DFT results

crystal  space group  system  theory  remark  Y 3d BE shift referenced to the same crystallographic site in the pristine host [eV]  Y 3d XPS chemical shift vs. the mean of all yttrium sites in the defect-free crystal [eV]
cubic yttrium oxide  #206  bismuth dopant on an yttrium site, charge +2, on the Y site with 6 O at 2.28 Å, atom: Y with 6 O at 2.21 to 2.42 Å, 3.6 Å from the defect  HSE06 ΔSCF on r²SCAN geometries  such values missed their lab check, which had only other elements  0.71  0.68